Calculations on NaCs2AsBr6 (#225) with r2SCAN+rVV10 yield an electrons per atom (filled shells, Cs 5p) of 6.0, a band centre from the valence band top (filled shells, Cs 5p) of -6.77 eV, an electrons per atom (filled shells, As 4s) of 2.0, a band centre from the valence band top (filled shells, As 4s) of -9.29 eV, an electrons per atom (filled shells, As 4p) of 2.3 and an electrons per atom (filled shells, Br 4p) of 5.5.

With r2SCAN, we obtain for AlLi2B5O10 (#14) an electrons per atom (filled shells, Al 3p) of 0.7, a band centre from the valence band top (filled shells, Al 3p) of -3.90 eV, an electrons per atom (filled shells, B 2p) of 1.1, a band centre from the valence band top (filled shells, B 2p) of -4.63 eV, an electrons per atom (filled shells, O 2p) of 5.0 and a band centre from the valence band top (filled shells, O 2p) of -2.80 eV.

With r2SCAN, we obtain for NbCa2O3N (#36) an electrons per atom (filled shells, Nb 4d) of 2.7, a band centre from the valence band top (filled shells, Nb 4d) of -3.05 eV, an electrons per atom (filled shells, O 2p) of 5.2, a band centre from the valence band top (filled shells, O 2p) of -2.08 eV, an electrons per atom (filled shells, N 2p) of 4.2 and a band centre from the valence band top (filled shells, N 2p) of -1.34 eV.

With r2SCAN, we obtain for Zr2MnIr3 (R-3m) an electrons per atom (filled shells, Zr 4d) of 3.0, a band centre from the Fermi level (filled shells, Zr 4d) of -2.73 eV, an electrons per atom (filled shells, Mn 3d) of 5.6, a band centre from the Fermi level (filled shells, Mn 3d) of -2.82 eV, an electrons per atom (filled shells, Ir 5d) of 7.9 and a band centre from the Fermi level (filled shells, Ir 5d) of -3.46 eV.

With r2SCAN, we obtain for Zn2Ca2As3 (#12) an electrons per atom (filled shells, Zn 3d) of 10, a band centre from the valence band top (filled shells, Zn 3d) of -7.65 eV, an electrons per atom (filled shells, As 4s) of 1.8, a band centre from the valence band top (filled shells, As 4s) of -11.10 eV, an electrons per atom (filled shells, As 4p) of 4.7 and a band centre from the valence band top (filled shells, As 4p) of -2.87 eV.

With r2SCAN, we obtain for BiLuYb2O6 (#14) an electrons per atom (filled shells, Lu 4f) of 14, a band centre from the valence band top (filled shells, Lu 4f) of -2.35 eV, an electrons per atom (filled shells, Bi 6s) of 1.7, a band centre from the valence band top (filled shells, Bi 6s) of -8.09 eV, an electrons per atom (filled shells, Bi 6p) of 1.3 and a band centre from the valence band top (filled shells, Bi 6p) of -4.30 eV.

With r2SCAN, we obtain for Mg5Ag (P-62m) an electrons per atom (filled shells, Ag 4d) of 9.9 and a band centre from the Fermi level (filled shells, Ag 4d) of -5.22 eV.

Calculations on Sn2Zn2Mg2La (#166) with r2SCAN yield an electrons per atom (filled shells, La 5d) of 2.4, a band centre from the Fermi level (filled shells, La 5d) of -2.39 eV, an electrons per atom (filled shells, La 4f) of 0.2, a band centre from the Fermi level (filled shells, La 4f) of -1.64 eV, an electrons per atom (filled shells, Zn 3d) of 10 and a band centre from the Fermi level (filled shells, Zn 3d) of -8.14 eV.

With r2SCAN, we obtain for Pd3NiY2Ge4 (#115) an electrons per atom (filled shells, Ge 4s) of 1.4, a band centre from the Fermi level (filled shells, Ge 4s) of -9.09 eV, an electrons per atom (filled shells, Ge 4p) of 2.9 and a band centre from the Fermi level (filled shells, Ge 4p) of -3.51 eV.

With r2SCAN, we obtain for SnCo2Sc5 (#140) an electrons per atom (filled shells, Sn 5p) of 3.6 and a band centre from the Fermi level (filled shells, Sn 5p) of -2.44 eV.

With r2SCAN+rVV10, we obtain for ordered Cs0.5Rb0.5SrBi (#99) an electrons per atom (filled shells, Cs 5p) of 6.0, a band centre from the valence band top (filled shells, Cs 5p) of -9.28 eV, an electrons per atom (filled shells, Rb 4p) of 6.0, a band centre from the valence band top (filled shells, Rb 4p) of -12.08 eV, an electrons per atom (filled shells, Bi 6s) of 1.8 and a band centre from the valence band top (filled shells, Bi 6s) of -9.14 eV.

Calculations on ZnCoNb (#189) with r2SCAN yield an electrons per atom (filled shells, Nb 4d) of 4.6, a band centre from the Fermi level (filled shells, Nb 4d) of -2.46 eV, an electrons per atom (filled shells, Co 3d) of 7.9, a band centre from the Fermi level (filled shells, Co 3d) of -2.12 eV, an electrons per atom (filled shells, Zn 3d) of 9.9 and a band centre from the Fermi level (filled shells, Zn 3d) of -7.30 eV.

Calculations on PtFeO4 (#109) with r2SCAN+U yield an electrons per atom (filled shells, Fe 3d) of 5.6, a band centre from the Fermi level (filled shells, Fe 3d) of -5.73 eV, an electrons per atom (filled shells, Pt 5d) of 7.3, a band centre from the Fermi level (filled shells, Pt 5d) of -4.50 eV, an electrons per atom (filled shells, O 2p) of 4.9 and a band centre from the Fermi level (filled shells, O 2p) of -3.53 eV.

Calculations on Ti8Gd7O26 (#1) with r2SCAN+U yield an electrons per atom (filled shells, O 2p) of 4.9 and a band centre from the valence band top (filled shells, O 2p) of -4.21 eV.

Calculations on Zn2Ba2Sb3 (#12) with r2SCAN+rVV10 yield an electrons per atom (filled shells, Sb 5p) of 4.6 and a band centre from the Fermi level (filled shells, Sb 5p) of -2.42 eV.

With r2SCAN+U, we obtain for PuCoO4 (#65) an electrons per atom (filled shells, Co 3d) of 7.1, a band centre from the valence band top (filled shells, Co 3d) of -2.92 eV, an electrons per atom (filled shells, Pu 6d) of 1.5, a band centre from the valence band top (filled shells, Pu 6d) of -4.15 eV, an electrons per atom (filled shells, Pu 5f) of 4.7 and a band centre from the valence band top (filled shells, Pu 5f) of -2.14 eV.

With r2SCAN, we obtain for GaCuNi (#8) an electrons per atom (filled shells, Ni 3d) of 8.9, a band centre from the Fermi level (filled shells, Ni 3d) of -1.93 eV, an electrons per atom (filled shells, Cu 3d) of 9.7, a band centre from the Fermi level (filled shells, Cu 3d) of -3.49 eV, an electrons per atom (filled shells, Ga 4s) of 1.2 and a band centre from the Fermi level (filled shells, Ga 4s) of -7.56 eV.

Calculations on ZnCuP2O7 (#2) with r2SCAN+U yield an electrons per atom (filled shells, Cu 3d) of 9.2, a band centre from the valence band top (filled shells, Cu 3d) of -3.00 eV, an electrons per atom (filled shells, Zn 3d) of 10, a band centre from the valence band top (filled shells, Zn 3d) of -4.11 eV, an electrons per atom (filled shells, P 3p) of 1.1 and a band centre from the valence band top (filled shells, P 3p) of -5.57 eV.

With r2SCAN, we obtain for In2Cu2Mg (#59) an electrons per atom (filled shells, Cu 3d) of 9.8, a band centre from the Fermi level (filled shells, Cu 3d) of -3.46 eV, an electrons per atom (filled shells, In 5s) of 1.3, a band centre from the Fermi level (filled shells, In 5s) of -5.86 eV, an electrons per atom (filled shells, In 5p) of 2.6 and a band centre from the Fermi level (filled shells, In 5p) of -3.10 eV.

With r2SCAN, we obtain for ScIrH3 (Cmcm) an electrons per atom (filled shells, Sc 3d) of 1.8, a band centre from the Fermi level (filled shells, Sc 3d) of -3.87 eV, an electrons per atom (filled shells, Ir 5d) of 8.0, a band centre from the Fermi level (filled shells, Ir 5d) of -3.79 eV, an electrons per atom (filled shells, H 1s) of 1.2 and a band centre from the Fermi level (filled shells, H 1s) of -6.90 eV.

Calculations on ordered K0.5Li0.5SbSe2 (#63) with r2SCAN+rVV10 yield an electrons per atom (filled shells, K 3p) of 6.0, a band centre from the valence band top (filled shells, K 3p) of -13.92 eV, an electrons per atom (filled shells, Sb 5s) of 1.9, a band centre from the valence band top (filled shells, Sb 5s) of -8.59 eV, an electrons per atom (filled shells, Sb 5p) of 2.4 and an electrons per atom (filled shells, Se 4p) of 4.7.

With r2SCAN, we obtain for GaZn3Ba3 (#12) an electrons per atom (filled shells, Ba 5p) of 6.0, a band centre from the Fermi level (filled shells, Ba 5p) of -14.20 eV, an electrons per atom (filled shells, Zn 3d) of 10, a band centre from the Fermi level (filled shells, Zn 3d) of -7.27 eV, an electrons per atom (filled shells, Ga 4s) of 1.7 and a band centre from the Fermi level (filled shells, Ga 4s) of -5.87 eV.

Calculations on K2PaWO6 (Fm-3m) with r2SCAN yield an electrons per atom (filled shells, K 3p) of 5.9, a band centre from the Fermi level (filled shells, K 3p) of -14.63 eV, an electrons per atom (filled shells, Pa 6d) of 1.7, a band centre from the Fermi level (filled shells, Pa 6d) of -5.80 eV, an electrons per atom (filled shells, Pa 5f) of 1.5 and a band centre from the Fermi level (filled shells, Pa 5f) of -4.57 eV.

Calculations on Rb3SbS3 (#198) with r2SCAN+rVV10 yield an electrons per atom (filled shells, Rb 4p) of 6.0, a band centre from the valence band top (filled shells, Rb 4p) of -10.23 eV, an electrons per atom (filled shells, Sb 5s) of 1.7, a band centre from the valence band top (filled shells, Sb 5s) of -8.25 eV, an electrons per atom (filled shells, Sb 5p) of 2.7 and an electrons per atom (filled shells, S 3p) of 5.0.

With r2SCAN, we obtain for AlCu2BiS4 (#121) an electrons per atom (filled shells, S 3p) of 4.8 and a band centre from the valence band top (filled shells, S 3p) of -3.84 eV.

Calculations on ThSrNa2Te4 (#10) with r2SCAN+rVV10 yield an electrons per atom (filled shells, Th 6d) of 2.4, an electrons per atom (filled shells, Th 5f) of 0.6, a band centre from the valence band top (filled shells, Th 5f) of -0.86 eV, an electrons per atom (filled shells, Te 5s) of 1.8, a band centre from the valence band top (filled shells, Te 5s) of -9.78 eV and an electrons per atom (filled shells, Te 5p) of 4.9.

Calculations on defect chalcopyrite cadmium gallium telluride (#82) with r2SCAN+rVV10 yield an electrons per atom (filled shells, Cd 4d) of 10, a band centre from the valence band top (filled shells, Cd 4d) of -8.40 eV, an electrons per atom (filled shells, Ga 4s) of 1.1, a band centre from the valence band top (filled shells, Ga 4s) of -6.90 eV, an electrons per atom (filled shells, Ga 4p) of 1.9 and an electrons per atom (filled shells, Te 5s) of 1.7.

Calculations on C20H40CuN6O8 (#2) with r2SCAN+rVV10 yield an electrons per atom (filled shells, N 2p) of 3.8, a band centre from the valence band top (filled shells, N 2p) of -5.66 eV, an electrons per atom (filled shells, H 1s) of 0.6, a band centre from the valence band top (filled shells, H 1s) of -6.62 eV, an electrons per atom (filled shells, Cu 3d) of 9.3 and a band centre from the valence band top (filled shells, Cu 3d) of -2.10 eV.

Calculations on TcRb2I4Cl2 (#12) with r2SCAN+rVV10 yield an electrons per atom (filled shells, Rb 4p) of 6.0, a band centre from the valence band top (filled shells, Rb 4p) of -10.08 eV, an electrons per atom (filled shells, Tc 4d) of 5.4, a band centre from the valence band top (filled shells, Tc 4d) of -3.03 eV, an electrons per atom (filled shells, I 5p) of 5.4 and a band centre from the valence band top (filled shells, I 5p) of -1.63 eV.

Calculations on FeMoO4 (iron(II) molybdate) (#14) with r2SCAN+U yield an electrons per atom (filled shells, Fe 3d) of 6.1, a band centre from the valence band top (filled shells, Fe 3d) of -3.43 eV, an electrons per atom (filled shells, Mo 4d) of 3.4, a band centre from the valence band top (filled shells, Mo 4d) of -5.60 eV, an electrons per atom (filled shells, O 2p) of 4.9 and a band centre from the valence band top (filled shells, O 2p) of -4.14 eV.

With r2SCAN, we obtain for Mn2Na2OSe2 (#139) an electrons per atom (filled shells, Mn 3d) of 5.3, a band centre from the valence band top (filled shells, Mn 3d) of -3.26 eV, an electrons per atom (filled shells, O 2p) of 5.2, a band centre from the valence band top (filled shells, O 2p) of -4.91 eV, an electrons per atom (filled shells, Se 4p) of 5.2 and a band centre from the valence band top (filled shells, Se 4p) of -2.93 eV.

With r2SCAN+rVV10, we obtain for Na3AuCl6 (P21/c) an electrons per atom (filled shells, Au 5d) of 9.0, a band centre from the valence band top (filled shells, Au 5d) of -3.72 eV, an electrons per atom (filled shells, Cl 3p) of 5.5 and a band centre from the valence band top (filled shells, Cl 3p) of -1.45 eV.